First-principles data

[DFT (r2SCAN)] silicon at the [1-10] tilt Σ3 (112) symmetric coincidence-site-lattice grain boundary in BCC Mo, one solute atom per 0.73 nm² (remark: not checked against measurements): surface segregation energy from a substitutional site in bulk Mo, solute at its most stable site on either fracture surface (negative if bound) = -1.44 eV